DFT results

With r2SCAN meta-GGA, we obtain for Ni25Si9 (0001) (P-3, no. 147) (spin polarization neglected) a surface energy σ of 2.2 J/m^2.

With r2SCAN meta-GGA, we obtain for PdIr5Ta2 (P4/mmm, no. 123) a magnetic moment of 0.0 μ_B/atom.

Calculations on Ag8Mn7TeF48 (P1) with r2SCAN+U yield a V/N of 13 Å³ per atom.

With r2SCAN+rVV10, we obtain for TaNaCs2Te4 (I-42m, no. 121) a bulk modulus B of 15 GPa.

With r2SCAN meta-GGA, we obtain for ZnBe4Pd (F-43m, no. 216) a magnetic moment of 0.0 μ_B/atom.

With r2SCAN meta-GGA, we obtain for SnAl2Mn3 (P4/mmm, no. 123) (remark: the magnetic order is undecided) a magnetic moment of 0.0 μ_B/atom.

With HSE06 hybrid DFT, we obtain for double perovskite calcium orthotellurate a theoretical minimum vertical gap between the valence and conduction bands of 5.74 eV.

With r2SCAN meta-GGA, we obtain for HgNi2Ti (Pmma, no. 51) a bulk modulus B of 152 GPa.

With HSE06 hybrid DFT, we obtain for V7TaLu3SiO24 (P1, no. 1) a V/N of 11 Å³ per atom.

Calculations on HfRb2O3 (Cmcm, no. 63) with r2SCAN meta-GGA yield a V/N of 19 Å³ per atom.

Calculations on Fe4GeAs (P-62m, no. 189) with r2SCAN meta-GGA yield a bulk modulus B of 79 GPa.

Calculations on CoSi4 (I41/amd, no. 141) with a learned potential, on a structure that the potential relaxed and DFT didn't yield a V_MLIP (MLIP-relaxed geometry, not DFT-relaxed) of 13.93 Å³ per atom, an energy of formation ΔE_f from a machine-learned interatomic potential at the geometry optimized with that potential rather than DFT of -0.084 eV/atom and a ΔE_MLIP vs. competing phases (MLIP-relaxed, not DFT-relaxed) of 151 meV atom⁻¹.

With r2SCAN meta-GGA, we obtain for L21 AlZrCo2 (1 1 1) a surface energy σ of 2.5 J/m^2.

With DFT-LDA, we obtain for ZnIrZr (Cmcm, no. 63) a bulk modulus B of 184 GPa.

With r2SCAN+rVV10, we obtain for SnCu2Cs2Se2S2 (Ima2, no. 46) a theoretical minimum vertical gap between the valence and conduction bands of 1.28 eV.

Calculations on PdCaTe (F-43m, no. 216) with r2SCAN+rVV10 yield a magnetic moment of 0.0 μ_B/atom.

Calculations on Hf3AsN3 (R3m, no. 160) with HSE06 hybrid DFT yield a theoretical energy gap of 0.2 eV.

With r2SCAN meta-GGA, we obtain for Ta2Hf3Si3 (10-10) (P63/mcm, no. 193) a surface energy σ of 2.5 J/m^2.

With RPA, on RPBE's structures, we obtain for the (0001) surface of ZrRh3Au2 (R3m) a CO adsorption energy E_ads calculated within the random-phase approximation (RPA) of -1.99 eV.

With r2SCAN meta-GGA, we obtain for the (110) surface of L12 Cu3Au (Pm-3m) a surface energy σ of 1.5 J/m^2.

With r2SCAN meta-GGA, we obtain for a (0 0 1)-oriented surface of iron monoboride (FeB) (Pccn, no. 56) (slab: large) an E_ads(H) from r2SCAN of -0.07 eV.

Calculations on NH4InSeS (I212121) with r2SCAN+rVV10 yield a ρ of 3.15 g/cm³, a signed distance to the hull of all other phases (positive above) of -12 meV atom⁻¹ and an E_coh of 3.31 eV/atom.

With r2SCAN meta-GGA, we obtain for W7N8 (Ama2, no. 40) a maximum atomic magnetic moment μ_max of 0.45 μB, a magnetization of 0.00 T, a magnitude of the spin polarization at the Fermi level of 0.00 % and an energy of the lowest non-ferromagnetic order relative to the ferromagnetic state of -99 meV per magnetic atom.

Calculations on the (001) surface of Ti4C2O (C2/m) with r2SCAN meta-GGA yield a surface energy σ of 1.9 J/m^2.